First-principles data

HSE06 predicts that an O vacancy with added 2 H near the interface of amorphous Al2O3 on amorphous SiO2 (2.6 Å into the amorphous Al2O3 from interface 1) (remark: one site in one model; the passivant doesn't stay bonded at the defect; this method missed its lab check) has an isotropic Al-27 hyperfine coupling constant of the atom with the largest spin density, charge state +1 of 1348.3 MHz.